K2NaAlBi2 in Ibam by r2SCAN+rVV10 shifted to the HSE06 gap -> real part of the refractive index for E ∥ a at 589 nm 3.69, refractive index at 589 nm for light polarized along b 3.54, RI at 589 nm (along c) 3.94
TlAl(BO3)2 in R-3 by r2SCAN shifted to the HSE06 gap -> no(589 nm) 1.97, RI at 589 nm (along c) 1.87
BiIn2Se4I in Pnma by r2SCAN shifted to the HSE06 gap + spin-orbit coupling -> real part of the refractive index for E ∥ a at 589 nm 3.54, refractive index at 589 nm for light polarized along b 3.87, RI at 589 nm (along c) 3.32
Ca2W3O8 in Cm by r2SCAN+U shifted to the HSE06 gap -> refractive index nearly perpendicular to (100) at a wavelength of 589 nm 2.16, n (λ = 589 nm, E at 3° to c) 2.99, refractive index at 589 nm for light polarized along b 3.07
CuP4S3Br in P-1 by r2SCAN+rVV10 shifted to the HSE06 gap -> refractive index at 589 nm in a direction 25° from the a axis 2.47, refractive index at 589 nm for light polarized at 60° to b 2.50, refractive index at 589 nm for light polarized at 38° to b 2.73
Ca2CoO4 in P21/c by r2SCAN+U shifted to the HSE06 gap -> RI at 589 nm (along c) 2.12, RI (589 nm, ⊥ bc plane) 2.23, refractive index at 589 nm for light polarized along b 2.27
Cs2AlPu3O12 in R-3m by r2SCAN shifted to the HSE06 gap -> no(589 nm) 2.41, RI at 589 nm (along c) 2.22
RaAu2O4 in I41/a by r2SCAN shifted to the HSE06 gap -> no(589 nm) 2.34, RI at 589 nm (along c) 2.61
Cs5OBrCl2 in Immm by r2SCAN+rVV10 shifted to the HSE06 gap -> real part of the refractive index for E ∥ a at 589 nm 1.65, refractive index at 589 nm for light polarized along b 1.68, RI at 589 nm (along c) 1.68
Li3MnFeO6 in C2 by r2SCAN+U shifted to the HSE06 gap -> refractive index n for 589 nm light polarised normal to (001) 2.47, refractive index at 589 nm for light polarized along b 2.89, real part of the refractive index for E ∥ a at 589 nm 2.93
Ba3LaRuIrO9 in P63mc by r2SCAN shifted to the HSE06 gap -> no(589 nm) 1.61, RI at 589 nm (along c) 1.77
Ga2(HPO3)3·4H2O in P21 by r2SCAN shifted to the HSE06 gap -> n (λ = 589 nm, E at 48° to c) 1.56, refractive index at 589 nm in a direction 27° from the a axis 1.57, refractive index at 589 nm for light polarized along b 1.57
PbZnF6 in R-3 by r2SCAN shifted to the HSE06 gap -> no(589 nm) 1.62, RI at 589 nm (along c) 1.64
La2Mn2O3Se2 in I4/mmm by r2SCAN shifted to the HSE06 gap -> no(589 nm) 2.51, RI at 589 nm (along c) 2.40
C10H6N2O6Re2 in P21/m by r2SCAN+rVV10 shifted to the HSE06 gap -> refractive index at 589 nm in a direction 32° from the a axis 1.99, refractive index at 589 nm for light polarized along b 2.14, n (λ = 589 nm, E at 21° to c) 2.37
Ca2AlO3Cl in P4/nmm by r2SCAN+rVV10 shifted to the HSE06 gap -> no(589 nm) 1.80, RI at 589 nm (along c) 1.83